Task: estimate the DFT-PBEsol result for an ordered alloy formed by replacing 1 out of every 16 W atoms with Sb in W (Im-3m) (neutral W15Sb cell of symmetry Pm-3m).
Answer: mean lattice constant a (of the host's cell) 3.167 Å